ordered GeSe0.75S0.25 (P-1, No. 2), Mg on the Ge site (MgGe), ordered alloy, 2i site coordinated by 1 S and 2 Se, mean distance 2.53 Å / r2SCAN+rVV10 / Bader charge of the Mg atom (defect charge 0): 1.66 e